Simulation summary

r2SCAN+rVV10 with independent particles and G0W0's gap gives ThRaTe4 (space group P2_1, No. 4) (gap: G0W0, wavelength: 1064, thickness: 500) an electronic permittivity by independent particles of 14.60. r2SCAN+rVV10 with independent particles and r2SCAN+rVV10's gap gives LiAsSe2 (space group Cc, No. 9) an electronic permittivity by independent particles of 12.53 and a spread of the onset of absorption between polarisations of 0.23 eV.